Calculated properties

crystal	system	method	remark	core-level C 1s binding-energy shift (relative to C bonded to 3 H and C in gaseous Ir(EtCp)(cod)) [eV]	initial-state part of the C 1s shift (relative to C bonded to 3 H and C in gaseous Ir(EtCp)(cod)) [eV]	final-state (screening) part of the C 1s shift (relative to C bonded to 3 H and C in gaseous Ir(EtCp)(cod)) [eV]
α-cristobalite SiO2(101) with 4.9 Q³ silanols/nm²	C atom (in a molecule with no bond to the surface; bonded to 3 H and C) of intact adsorbed (1,5-cyclooctadiene)(ethylcyclopentadienyl)iridium, at a coverage of 0.61/nm²	r²SCAN ΔSCF on r²SCAN+rVV10 geometries	not checked against measurements	0.10	0.52	-0.42